When CaNi$_2$P$_2$ (I4/mmm, #139) is calculated with r²SCAN, the mean atomic volume is 14 Å3/atom. We ran r2SCAN+D3(BJ) on Y2ZrScP2 (Immm) and found that its mean atomic volume is 20 Å3/atom. We ran DD-r2SCANH on Cu2CdSiTe4 (I-42m) (on the lattice of Cu2ZnSiTe4) and found that its theoretical E$_g$ is 1.3 eV. We ran GGA-PBEsol on NiSn (P6$_3$/mmc, #194) (+1.5% axial strain in the [0001] direction) (remark: without LO-TO splitting) and found that its ω$_{max}$(Γ) is 250 cm^-1. When AuNiO2 (R-3m) is calculated with WC, the mean atomic volume is 11 Å3/atom. We ran PBE0 on ordered Cd$_{0.5}$Zn$_{0.5}$S (P$\bar{4}$m2, #115) (external pressure of 1 GPa) and found that its theoretical E$_g$ is 3.2 eV. We ran r²SCAN on ordered MgTe$_{0.5}$S$_{0.5}$ (P$\bar{4}$m2, #115) and found that its theoretical E$_g$ is 2.2 eV. When La$_2$STeH$_2$ (P$\bar{3}$m1, #164) is calculated with GGA-PBEsol, the mean electronic dielectric constant ε$_∞$ is 9.046, the directionally averaged long-wavelength refractive index is 3.008 and the refractive index difference n$_e$ − n$_o$ is -0.022.